Computed values

TaPt$_{2}$SSe$_{5}$ in P3m1, #156, +1.6% biaxial strain in the (0001) plane by r²SCAN+D3(BJ) -> density of states within about 0.2 eV of the Fermi level 0.266 states/eV per atom, energy relative to the unstrained cell 5.884 meV/atom, mean in-plane stress, positive in tension 2.687 GPa
ZrTaS$_{4}$ in Cm, #8 by r²SCAN+D3(BJ) -> lowest optical phonon at the zone centre (negative if imaginary) 70.56 cm⁻¹
ordered In$_{0.8}$Al$_{0.2}$Sb in I$\bar{4}$m2, #119 by GGA-PBEsol -> shear modulus (Hill average) 21.81 GPa, Young's modulus (Hill average) 56.20 GPa, elastic constant C11 77.83 GPa, elastic constant C12 21.40 GPa, elastic constant C13 34.43 GPa, elastic constant C33 62.50 GPa
Ti$_{4}$C$_{3}$N in P4/mmm, #123 by r²SCAN (remark: doubtful: two programs disagree under PBEsol) -> energy of formation -1.3 eV/atom
Ta2CN in P3m1 by HSE -> energy of formation -0.4 eV/atom
Cs4BeAs2 in R-3m by r²SCAN -> volume 43 Å³/atom
ordered CuGaSe$_{1.5}$Te$_{0.5}$ in C2, #5 by r²SCAN (remark: without LO-TO splitting) -> top optical phonon 238 cm-1
zincblende magnesium selenide by PBEsol+D4 -> energy relative to the wurtzite structure 5.64 meV/atom
TlBiTe$_{2}$ (thallium bismuth telluride) in R3m, #160 by HSE -> lowest optical phonon at the zone centre (negative if imaginary) 36.08 cm⁻¹
ScPdCoIn in F-43m by PBEsol+DMFT -> largest lasting moment of a d shell in the paramagnet 0.894 μB, largest instantaneous moment of a d shell 1.591 μB, mass enhancement of the quasiparticles 2.556
GaVO$_{4}$ (gallium vanadate) in Cmcm, #63 by PBEsol+U -> volume 12 Å³/atom
Ag$_{4}$Zn in Immm, #71 by GGA-PBEsol -> density of states within about 0.2 eV of the Fermi level 0.288 states/eV per atom, shear modulus (Hill average) 26.41 GPa, Young's modulus (Hill average) 73.68 GPa, Poisson's ratio (Hill average) 0.395, longitudinal speed of sound in a polycrystal 3.859 km/s, transverse speed of sound in a polycrystal 1.607 km/s